Computed values

compound; symmetry; system; functional; remark; energy difference ΔE with respect to the P-4m2 arrangement having 17% dissimilar-atom pairs [meV/atom]
Ga2BiSb; P-4m2; 33% unlike-species pairs, P-4m2 ordering; MS1; doubtful: it includes the strain energy of another functional's geometry; 0.689